Computed values

Ca3InGa2 (P4/mmm) by DFT (r2SCAN) → In 5s orbital occupancy per atom 1.5, EF-referenced center of mass of the occupied In 5s partial DOS -5.28 eV, In 5p orbital occupancy per atom 2.7, EF-referenced center of mass of the occupied In 5p partial DOS -1.60 eV, Ga 4s orbital occupancy per atom 1.6, EF-referenced center of mass of the occupied Ga 4s partial DOS -5.87 eV